Calculated properties

ZrO$_{2}$ (monoclinic, P21/c), clamped to the polar phase's (111) plane at -1% biaxial strain, in its own lowest orientation by PBEsol (remark: not checked against measurements; the monoclinic phase is strongly distorted) → min(a$_{pc}$, b$_{pc}$, c$_{pc}$) 5.070 Å, intermediate pseudo-cubic cell parameter 5.174 Å, longest pseudocubic lattice constant 5.376 Å
amorphous mixed oxide of indium, gallium and zinc in the atomic proportions 2:1:2, O atom (bonded to 1 Ga and 3 Zn at 1.84 to 2.04 Å), defect-free, quenched sample 3 by HSE06 on r2SCAN geometries (remark: such values missed their lab check; a learned potential made the glass; the sign means little, as η is near 1) → ¹⁷O quadrupolar coupling constant C_Q -2.23 MHz
interstitial F in non-crystalline Ga-Zn oxide of metal ratio Ga:Zn = 1:1, at a site where it rests at charge -1 as a fluoride ion, with F bonded to Zn at 1.96 Å, Zn at 2.09 Å, Fermi level at the conduction band minimum, against ½F2 by HSE06 (remark: a learned potential made the glass; not checked against measurements; one site in one model) → E$_{f}$ (q = -1) -3.49 eV
wurtzite GaN (P63mc), vacancy of Ga next to interstitial H, charge -1, spin 1/2, about C1 symmetry, nucleus: N with 4 Ga at 1.95 to 1.96 Å, 2.98 Å from the atom with the most spin, the higher in isotropic coupling's size of 2 such by r2SCAN on HSE06 geometries (remark: in a test radical the isotropic part was over 25% off the all-electron value) → isotropic ¹⁴N hfcc 5.26 MHz, ¹⁴N anisotropic hyperfine constant b (A∥ = a + 2b) 2.44 MHz
bare Ru(0001), dichlorobis(cyclopentadienyl)hafnium adsorbed on a full inhibitor layer of butanethiol (bound by BuSH → C4H9S* + ½ H2; 5.7 per nm²), less one molecule per cell,, 1.57 nm² cell by optB88-vdW//r2SCAN+rVV10 (remark: not checked against measurements) → molecular adsorption energy (negative if bound) -0.82 eV
an O vacancy near the interface of Al2O3 on cation-terminated In0.5Ga0.5As(001), 1.0 Å into the amorphous Al2O3 from interface 1, the upper cation-terminated (001) face of In0.5Ga0.5As against Al2O3, total charge +1, reaction: H in the O vacancy → the vacancy + H on a nearby anion by r2SCAN + transition-state theory with a kT/h prefactor (remark: one path at one site in one model; not checked against measurements) → log10(k$_{f}$/s⁻¹) with zero-point energy correction at 125 °C -17.5, log10(k$_{f}$/s⁻¹) with zero-point energy correction at 400 °C -4.9, log10(k$_{rev}$/s⁻¹) with zero-point energy correction at 125 °C 4.4, log10(k$_{rev}$/s⁻¹) with zero-point energy correction at 400 °C 8.1
Y substituting for Al at the (01-12) twin boundary in corundum Al2O3, substituting on the most compressed Al site, charge 0, one solute atom per 0.98 nm² by r²SCAN (remark: not checked against measurements) → E$_{seg}$ relative to a substitutional site in bulk Al$_{2}$O$_{3}$ (negative if bound) 0.24 eV
polar orthorhombic (Pca21) Hf0.5Zr0.5O2 with Er on 18.8% of the cation sites and compensating vacancies on 4.69% of the O sites, stress-free, one quasi-random Hf13Zr13Er6O61 cell by HSE06 (remark: the polar phase is strongly distorted; a more distorted form of the stress-free polar phase is lower) → orientationally averaged static dielectric constant, clamped cell 24.9, static relative permittivity ε$_{r}$ along the long axis a at constant strain 20.8, static relative permittivity ε$_{r}$ along the b axis at constant strain 23.8, ε$_{33}$^S (static, polar axis c) 30.0